Simulation summary

the reaction HCOOH* → CHOH* + O* on Ru(0001) precovered with 2.9 tmm per nm², 1.02 nm² cell, tmm: trimethylenemethane by rev-vdW-DF2 (remark: the barrier may be too high, as the path starts above the reactants' lowest state) => d$_{TS}$(O-C), breaking bond 1.96 Å, magnitude of the TS imaginary frequency with the slab atoms held fixed 417 cm-1, q$_{ads}$(TS), net Bader charge -0.83 e, change in forward activation energy on including zero-point energy -0.05 eV